DFT results

vdW-DF-cx run on lutetium scandium zinc silicide Lu₄Sc₂Zn₅Si in Cm (remark: doubtful: it includes the strain energy of another functional's geometry) finished: energy of mixing from Sc6Zn5Si and Lu6Zn5Si in the Cmmm structure = 2.516 meV/atom